First-principles data

At the r²SCAN level, scandium at the (10-12)[1-210] symmetric tilt grain boundary in hcp ruthenium (1 solute atom per 0.69 nm²) (remark: not checked against measurements) shows an energy change on moving the solute from a substitutional site in bulk Ru to the free-surface site where cleavage leaves it of -1.17 eV.